Computed values

Calculations on CeLiGe (P6₃/mmc, hexagonal) with rev-vdW-DF2 yield a DOS near EF (about ±0.2 eV) of 2.283 states/eV per atom, a spin polarisation of the electronic states near the Fermi level of 84.04 % and a maximum local spin moment of 0.724 Bohr magnetons.